| Formula | Symmetry | Case | Method | Remark | Result |
|---|---|---|---|---|---|
| otherwise clean germanium(111)-2×2 with adatoms | - | reaction F* + H* → HF(g) (recombinative desorption) at an adatom and the nearest rest atom (Ge-F and Ge-H), 1.66 nm² cell | r²SCAN+rVV10 | not checked against measurements | reaction energy (to the separated products) 1.20 eV; reaction energy (to the adsorbed products, before desorption) 0.88 eV; desorption energy of the gaseous product 0.32 eV |
| alpha-aluminum oxide | R3̄c, #167 | Zn incorporated on the Al sublattice paired with F incorporated on the O sublattice, charge -2, atom: Zn with 3 O at 1.98 to 2.53 Å and 1 F at 2.17 Å, part of the defect | r²SCAN | - | Bader charge of Zn (ground state) 0.22 e |
| monoclinic gallium(III) oxide | - | Mg incorporated on the Ga sublattice paired with Fe incorporated on the Ga sublattice, in its lowest form at each charge | HSE06 | not checked against measurements | transition level above valence band (+1/0) 0.64 eV; pressure coefficient of the transition level's height above the valence band (+1/0) 17 meV/GPa; pressure coefficient of the transition level's depth below the conduction band (+1/0) 29 meV/GPa |
| β-Si₃N₄(0001) functionalized with NH₂ at 6.0/nm² and NH at 6.0/nm² | - | band of the N-H stretch of NH bonded to two Si (one mode per cell) at the reacting site after the step N-H* + Hf(OMe)4 → N-Hf(OMe)3* + MeOH, 1.5 nm² cell | rev-vdW-DF2 | the product may have lower forms | mean length of the stretching bonds 1.024 Å |